Formula, Symmetry, Method, Remark, PdCd2Al–PdHg2Al mixing energy (Pm endmembers as reference) [meV per atom]
monoclinic PdCdHgAl, Pm, DFT (PBE), doubtful: it includes the strain energy of another functional's geometry, -6.888